Calculated properties

1. amorphous SiO2 with 4.1 OH per 100 Å² of surface, reaction O-H* + InMe3 → O-InMe2* + CH4 (InMe3 = trimethylindium), lateral cell area 1.45 nm², under 10 Pa of gas: transition-state theory on rev-vdW-DF2//r²SCAN+rVV10 (remark: this method missed its lab check on sticking probabilities; one patch of a glass that a learned potential made; the slab has a lower form) log10 of the net rate per site in s⁻¹ at 150 °C, for this reaction in the absence of competing ones 4.2, log10 of the net rate per site in s⁻¹ at 250 °C, for this reaction in the absence of competing ones 3.7, log10 of the net rate per site in s⁻¹ at 350 °C, for this reaction in the absence of competing ones 3.0, log10 of the net rate per site in s⁻¹ at 450 °C, for this reaction in the absence of competing ones 2.5
2. non-crystalline In-Ga oxide of metal composition In:Ga = 1:1, In atom (neighbours O at 2.06, 2.07, 2.12, 2.14 and 2.34 Å; nearest metal Ga at 3.19 Å; 2.56 Å from the defect) at interstitial H (charge +1; as a hydroxyl; nearest metals Ga at 2.4 Å, In at 2.6 Å, In at 2.6 Å, In at 2.9 Å and In at 3.2 Å): r²SCAN ΔSCF (remark: not checked against measurements; a learned potential made the glass; without the cell's charged background, about 0.2 eV higher per unit of positive charge) ΔE_B(In 3d) with respect to the pristine-film In average 0.73 eV
3. gaseous SnH, name: tin monohydride: ωB97M-V without VV10//ωB97X-D3(BJ) permanent electric dipole moment 0.53 D
4. monoclinic hafnia, Mo in an interstitial position (Mo_i), charge +2, spin 1, about Ci symmetry, nucleus: O with 1 Mo at 2.08 Å and 3 Hf at 2.10 to 2.22 Å, 2.08 Å from the atom with the most spin, mean of 2 alike: r²SCAN on HSE06 geometries (remark: the ground state is unsure; in a test radical the isotropic part was over 25% off the all-electron value) isotropic part of the ¹⁷O hyperfine tensor -3.35 MHz, A_dip(¹⁷O) (A∥ = A_iso + 2A_dip) -3.42 MHz
5. Si (silicon), substitutional Ag impurity (Ag_Si), charge -1, spin 1, about C3v symmetry, nucleus: Si with 4 Si at 2.35 to 2.36 Å, 3.85 Å from the atom with the most spin, mean of 6 alike: r²SCAN on HSE06 geometries (remark: the ground state is unsure; the isotropic part lacks core polarization) ²⁹Si isotropic hyperfine coupling constant -6.67 MHz, axial component b of the ²⁹Si hyperfine tensor (A∥ = a + 2b) -1.66 MHz
6. low-density amorphous InGaZnO4 (5.53 g/cm³), O atom (bonded to 2 Ga and 1 Zn; 3.66 Å from the defect) at an O vacancy holding one H (charge -1; as H on metal; the missing O was bonded to 1 Ga and 3 Zn; nearest metals Zn at 2.0 Å, Ga at 2.2 Å, Zn at 2.5 Å, Zn at 2.5 Å and Zn at 2.7 Å): DFT-r2SCAN (remark: not checked against measurements; a learned potential made the glass; it may ionize in a larger cell; metals trap two of the electrons, and in HSE06 such forms are almost never as stable as charge +1; without the cell's charged background, about 0.2 eV higher per unit of positive charge; with the core hole its sign may differ) O 1s binding energy shift without final-state effects, relative to the O average in the defect-free film 0.46 eV, initial-state chemical shift of the O 1s XPS binding energy from the same atom's defect-free value 0.33 eV
7. cubic rocksalt (B1) AlN with 41.7% lutetium substitution on the cation sublattice, cell and ions relaxed to zero stress, single Al28Lu20N48 SQS cell: r²SCAN+rVV10 (remark: this method missed its lab check) energy relative to the wurtzite-type (B4) structure 193.5 meV per formula unit
8. gas-phase reaction YCp3(py) → YCp3 + pyridine, py: pyridine: PBE0-D3(BJ) R(Y-N_LG) in the reactant, LG = leaving group 2.584 Å, Wiberg-Mayer bond order to the leaving group (total) 0.32, relaxed force constant of the cleaved bond, before cleavage 54 N/m, sum of Bader atomic charges over the leaving ligand in the reactant 0.03 e, ΔE_elec for dissociation into unrelaxed fragments 99 kJ mol⁻¹
9. gas-phase dissociative electron attachment e⁻ + Me2S → SMe⁻ + CH3, parent molecule: dimethyl sulfide: B2GP-PLYP-D3(BJ)//ωB97X-D3(BJ) (remark: not checked against measurements) thermodynamic energy threshold E_thr at 0 K 1.26 eV
10. NH3 adsorbed on bare InAs(110), coverage 0.64 per nm², intact: r²SCAN+rVV10 (remark: this method missed its lab check) adsorption energy, defined as E(adsorbate/surface) − E(surface) − E(free adsorbate) -1.17 eV
11. Cu(111) with 25% of its top-layer atoms replaced by Cr: DFT-PBEsol (remark: the added element's arrangement is assumed) work function Φ 4.72 eV
12. elementary step CHCC* + * → CH* + C2* on Mo(321): non-spin-polarized r²SCAN+rVV10//rev-vdW-DF2 (remark: the same calculation in rev-vdW-DF2 missed its lab check; these minima needn't be the lowest) forward E_b with the local minimum just ahead of the TS on the path as initial state 0.235 eV, reverse reaction barrier, E_b,rev, from the minimum reached by downhill relaxation from the TS to the product side 0.806 eV
13. Ga-doped polar orthorhombic ZrO2 (Pca2₁) with Ga on 6.25% of cation sites and charge-compensating vacancies on 1.56% of O sites, (001) thin film under 0% biaxial strain, one quasirandom Zr30Ga2O63 supercell: r²SCAN+rVV10 (remark: not checked against measurements) a lattice parameter 5.261 Å, b-axis lattice constant 5.051 Å, lattice constant c 5.078 Å
14. Si0.5Ge0.5(100)-(2×1), with one H on each dimer atom, etch step (*Ge)2(*SiH)GeH + HF(g) + HF(g) → (*Ge)2(*SiH)GeF + HF(g) + H2(g) (HF replacing H, with a second HF as the proton's relay), 1.22 nm² cell: RPBE//r²SCAN+rVV10 (remark: not checked against measurements; one random arrangement of the alloy) total adsorption energy of both molecules before reaction, negative if bound -0.05 eV, ΔE_r from isolated reactants to desorbed products -0.32 eV, energy of the adsorbed products relative to the separated reactants, before desorption -0.42 eV, combined desorption energy of the two gas-phase products 0.10 eV
15. gaseous Rh(CO)(PH3), name: carbonyl(phosphine)rhodium: ωB97M-V//ωB97X-D3(BJ) Rh(4d) character of the hole left by vertical ionisation 58 %, Rh(5s) character of the hole left by vertical ionisation 33 %, P(3p) character of the hole left by vertical ionisation 4 %, root-mean-square radius of the orbital emptied on vertical ionisation 1.5 Å
16. BN (boron nitride) (F-43m, cubic), zinc incorporated on the boron sublattice, defect charge +1, spin magnetic moment 2 μB: DFT-PBEsol (remark: rough, as its spin state depends on the k-points) minimum principal value of the onsite force-constant tensor Φ_ii of the zinc atom 23.9 eV/Å², on-site force constant of Zn along the intermediate principal axis 23.9 eV/Å², maximum principal value of the onsite force-constant tensor Φ_ii of the zinc atom 31.2 eV/Å²
17. gaseous MoF5(NCO)⁺, doublet, cation of: pentafluoro(isocyanato)molybdenum: ωB97X-D3(BJ) Hirshfeld spin population on the isocyanato ligand 0.97
18. gaseous ScCp2Cl, N2 bath gas at 100 Pa, reactant at 10 Pa: r²SCAN-D4//PBE0-D3(BJ) (remark: not checked against measurements) log10 f_monomer at equilibrium, formula-unit basis, 100 °C -2.9, log10 f_monomer at equilibrium, formula-unit basis, 200 °C -0.7, log10 f_monomer at equilibrium, formula-unit basis, 300 °C 0.0, log10 f_monomer at equilibrium, formula-unit basis, 400 °C 0.0
19. amorphous In-Ga-Zn-O (In:Ga:Zn = 4:2:3), O atom (bonded to 1 In and 2 Ga at 1.86 to 2.15 Å), quenched sample no. 2, free of defects: r²SCAN with semicore states (remark: such values missed their lab check; a learned potential made the glass) ¹⁷O NMR quadrupolar coupling parameter C_Q 5.39 MHz
20. ZrO2 (zirconium dioxide) (P42/nmc, No. 137), tetragonal structure, in shear on (010) along [100], other stresses relaxed: DFT-r2SCAN (remark: past the first instability in r2SCAN) normal strain ε_n across the shear plane at γ = 10.5% 0.9 %, normal strain ε_n across the shear plane at γ = 14% 1.8 %, normal strain ε_n across the shear plane at γ = 17.5% 3.4 %, normal strain ε_n across the shear plane at γ = 19.5% 4.6 %, normal strain ε_n across the shear plane at γ = 21% 5.7 %, normal strain ε_n across the shear plane at γ = 21.9% 6.4 %
21. non-crystalline In-Zn oxide of metal composition In:Zn = 1:3, O atom (bonded to 1 In and 3 Zn; 3.40 Å from the defect) at an O vacancy holding one H (charge +1; as H on metal; the missing O was bonded to 3 In and 1 Zn; nearest metals Zn at 2.0 Å, In at 2.1 Å, In at 2.2 Å, In at 2.7 Å and Zn at 2.8 Å): HSE06 on r²SCAN geometries (remark: such values missed their lab check; a learned potential made the glass; the sign means little, as η is near 1) ¹⁷O NMR quadrupolar coupling parameter C_Q -2.20 MHz
22. gas-phase reaction Mo(CO)5(N2) → Mo(CO)4(N2) + CO: a collision-limit estimate on r²SCAN-D4//PBE0-D3(BJ) (remark: not checked against measurements) upper-bound log10 k(p→∞) at 200 °C, with k in s⁻¹ 0.3, upper-bound log10 k(p→∞) at 300 °C, with k in s⁻¹ 3.4, upper-bound log10 k(p→∞) at 400 °C, with k in s⁻¹ 5.7
23. dissociative attachment process e + SiFI2 → F⁻ + SiI2 in the gas phase: B2GP-PLYP-D3(BJ)//ωB97X-D3(BJ) (remark: not checked against measurements) thermodynamic energy threshold E_thr at 0 K 1.34 eV
24. monoclinic (P21/c) ZrO2 with Y on 3.12% of the cation sites and Ta on 3.12% of the cation sites, stress-free, one quasi-random Zr30YTaO64 cell: DFT (LDA) average clamped static dielectric constant 19.6, lowest principal static dielectric constant at constant strain 16.0, ε_2^S (static, ε_1^S ≤ ε_2^S ≤ ε_3^S, principal values) 20.5, greatest principal value of the static relative permittivity tensor at zero strain change 22.5